{"formula": "polar orthorhombic (Pca21) ZrO2 with Lu on 6.25% of the cation sites and Nb on 6.25% of the cation sites", "case": "stress-free, one quasi-random Zr28Lu2Nb2O64 cell", "xc": "LDA", "remark": "not checked against measurements", "unit-cell parameter a [Å]": 5.212, "lattice constant b [Å]": 5.015, "cell length c [Å]": 5.032}
{"formula": "gaseous BF3(NCMe)", "case": "name: (acetonitrile)trifluoroboron", "xc": "PBE0-D3(BJ)//ωB97X-D3(BJ)", "remark": "not checked against measurements; the double hybrid and the other functionals disagree", "IP_vert [eV]": 12.74}
{"formula": "amorphous Si3N4, surface groups: 4.3 NH2/nm² + 4.3 NH/nm²", "case": "(cyclopentadienyl)tris(dimethylamido)hafnium adsorbed on a full inhibitor layer of butyltrihydroxysilane (bound by Si(nBu)(OH)3 + NH2* → SiC4H11O3* + NH3; 3.4 per nm²), less one molecule per cell,, 1.16 nm² slab cell, gas phase at 10 Pa", "xc": "transition-state theory on optB88-vdW//r2SCAN+rVV10", "remark": "not checked against measurements; one patch of a glass that a learned potential made; the reference layer relaxed to a lower form; the slab has a lower form; with estimated vibrations", "log10 of the fractional coverage of physisorbed or chemisorbed intact molecules in equilibrium with the gas at 250 °C, not counting reactions": -1.2}
{"formula": "W-doped SnO2 (P42/mnm, 4.17% of Sn sites substituted, 1.1×10²¹ cm⁻³)", "case": "neutral dopants in a periodic supercell, undoped r2SCAN lattice parameters, without SOC", "xc": "r²SCAN", "remark": "not checked against measurements; dopant states pin the Fermi level, so the carrier count is an estimate", "electron–dopant coupling strength (RMS matrix element × cell volume, Δk = 0.65 Å⁻¹, 1.50 eV from the CB edge) [eV Å³]": 48}
{"formula": "isolated neutral Ne–Ba diatomic system", "case": "lowest electronic state found, unrestricted calculation", "xc": "scalar-relativistic Hartree-Fock", "remark": "the basis may hold a barely bound electron too tightly; unlike r2SCAN's", "N↑ − N↓ at 0.35 Å separation": 2}
{"formula": "V_O defect in a stack of a-HfO2 sandwiched between W(110) electrodes", "case": "distance to the outermost electrode plane 1.2 Å, interface 1, neighbours: 1 Hf, 3 W, sheet density 8.8×10¹³ cm⁻²", "xc": "HSE", "remark": "one site in one model; only its sign was checked against measurements", "electron barrier shift (positive for an increase in effective work function) [eV]": 0.08}
{"formula": "aqueous cleavage of the Si-Si bond of SiF-Si at a corner of a ten-atom cage cut from silicon and capped with H, as on a (111) face (a cluster model of silicon) by HF", "case": "3 extra explicit H2O, [etchant] = 1 M, associative pathway", "xc": "ωB97M-V/SMD//B3LYP-D4", "remark": "this method missed its lab check; a lower path may exist", "ΔE‡_elec(gas) contribution to ΔG‡ (25 °C) [kJ mol⁻¹]": 81.8, "continuum solvation contribution to the Gibbs energy of activation at 25 °C [kJ mol⁻¹]": -35.5, "zero-point energy contribution to the Gibbs free energy of activation at 25 °C [kJ mol⁻¹]": 2.6, "finite-temperature enthalpy correction to the Gibbs free energy barrier (without ZPVE) at 25 °C [kJ mol⁻¹]": 1.4, "−TΔS‡ at 25 °C [kJ mol⁻¹]": 49.8}
{"formula": "CoI2", "sg": "C2/m, No. 12", "xc": "r2SCAN+rVV10//rev-vdW-DF2", "remark": "not checked against measurements; open d shells are described poorly without a U", "enthalpy of formation at 298 K from solid Co and I2 gas at 1 bar (harmonic approximation) [eV atom⁻¹]": -0.461}
{"formula": "cyclo[CH(CH2CH3)CH2CH2CH2CH2](ads) on Ru(10-15)", "xc": "rev-vdW-DF2", "ΔE_ZPE upon adsorption [eV]": -0.06, "net atoms-in-molecules (AIM) charge of the adsorbate [e]": 0.01, "change in work function due to adsorption of one adsorbate per 1.35 nm² [eV]": -0.72, "harmonic ν_max of the adsorbate [cm^-1]": 3012}
{"formula": "the reaction CH3OH* → CH3O* + H* on Pt(111)", "xc": "harmonic transition-state theory on rev-vdW-DF2", "remark": "this method missed its lab check on barriers", "log10 of the rate constant of the forward reaction in s⁻¹ at 200 °C": 5.3, "log10 of the rate constant of the forward reaction in s⁻¹ at 300 °C": 6.4, "log10 of the rate constant of the forward reaction in s⁻¹ at 400 °C": 7.3, "base-10 logarithm of the per-site reverse rate constant in s⁻¹ at 300 °C and unit coverages": 10.3, "log10 of the probability of reaction per surface impingement from the gas at 300 °C": -4.9}
{"formula": "Mo", "sg": "Im-3m", "case": "free-standing 3 nm thick (111) film, 33 atomic layers, 300 K, current along [1-21]", "xc": "RPBE on rescaled r2SCAN geometries", "remark": "not checked against measurements", "G_ball/W (ΔEF = -0.2 eV) [G₀/nm]": 21.4, "G_ball/W (ΔEF = -0.1 eV) [G₀/nm]": 19.7, "G_ball/W (ΔEF = +0.1 eV) [G₀/nm]": 18.9, "G_ball/W (ΔEF = +0.2 eV) [G₀/nm]": 21.4}
{"formula": "hydroxylated monoclinic ZrO2(-111) facet bearing 4.5 bridging OH groups per square nanometer", "case": "reaction O-H* + Hf(MeCp)2Me(OMe) → O-Hf(MeCp)2Me* + MeOH (Hf(MeCp)2Me(OMe) = methoxo(methyl)bis(methylcyclopentadienyl)hafnium), 1.33 nm² slab cell, gas phase at 10 Pa", "xc": "transition-state theory on rev-vdW-DF2//r2SCAN+rVV10", "remark": "this method missed its lab check on sticking probabilities; a lower path may exist; includes a rearrangement of the surface", "Arrhenius activation energy referenced to the adsorbed state at 250 °C [eV]": 0.46, "base-10 logarithm of the unimolecular rate constant from the adsorbed state in s⁻¹ at 250 °C": 9.1}